Calculated properties

Al2 Cu1 [I4/mcm, no. 140], interstitial hydrogen, other low-energy H position, CN = 2 (Al), 1.40 Å to the nearest regular Al lattice site | DFT (r2SCAN) (remark: not checked against measurements) | relative energy E_rel with respect to the site most favoured by r2SCAN (H with 2 neighbouring Al, no zero-point correction): 0.00 eV
Al1 Ni1 [Pm-3m, no. 221], interstitial phosphorus, another low-energy site, P with 4 Ni and 2 Al neighbors, 1.41 Å from the nearest ideal Ni lattice position | RPBE on rescaled r2SCAN geometries (remark: not checked against measurements) | relative energy E_rel with respect to the site most favoured by r2SCAN (P with 4 Ni and 4 Al neighbours, no zero-point correction): -0.01 eV
Si2 Ti1 [Fddd, no. 70], interstitial helium, a further low-energy position, He adjacent to 2 Ti and 1 Si, 1.34 Å off the closest undisplaced Si site | r2SCAN+rVV10 on rescaled r2SCAN geometries (remark: not checked against measurements) | E − E_ref (no ZPE, ref. = most stable site in r2SCAN, with He adjacent to 1 Ti + 2 Si and host Si moved off-lattice): 0.01 eV